rhodium thermal ALD on the Rh(111) surface by alternating RhCl3 and H2O pulses, doses: 10 Pa for 2 s then 100 Pa for 10 s, with 5 s purges by a mean-field microkinetic model on optB88-vdW//rev-vdW-DF2 (worse than guessing on published processes) (remark: this model missed its lab check; no growth of Rh, with solid RhO2 favoured; that may be false, as this functional puts deposition too far uphill) => net Rh atom uptake per ALD cycle at 300 °C 0.088 atoms/nm²
thermal ALD of RhSi on Si-terminated MnP-type RhSi(011) (b < a < c) using [RhCl(PF3)2]2 followed by Si2H6, doses: 10 Pa for 2 s then 100 Pa for 10 s, with 5 s purges by a mean-field microkinetic model on rev-vdW-DF2 (worse than guessing on published processes) (remark: this model missed its lab check; growth from the precursor alone may be false; some by-products' volatility is assumed; saturation is unsure, as dense layers rebuild the surface; no growth of RhSi; that may be false, as this functional puts deposition too far uphill) => net Rh atom uptake per ALD cycle at 100 °C 0.00 atoms/nm², net Si atom uptake per ALD cycle at 100 °C 0.00 atoms/nm², net Rh atom uptake per ALD cycle at 200 °C 0.044 atoms/nm², net Si atom uptake per ALD cycle at 200 °C 0.058 atoms/nm²